A Ga atom (bonded to 4 O; to 5 O without the defect; 2.03 Å from the defect) at an O vacancy (charge 0; the missing O was bonded to 3 In and 1 Ga; nearest metals In at 2.0 Å, Ga at 2.0 Å, In at 2.2 Å, In at 2.5 Å and Zn at 3.5 Å) in amorphous InGaZnO4 with a low mass density of 4.75 g cm⁻³ was studied in DFT (r2SCAN) (remark: such values missed their lab check; a learned potential made the glass), where its quadrupole interaction constant C_Q of the ⁷¹Ga nucleus equals 11.3 MHz and its ηQ equals 0.54.